compound  space group  method  cell volume per atom [Å³/atom]
PdFeGaAl  P4mm  PBE  13.3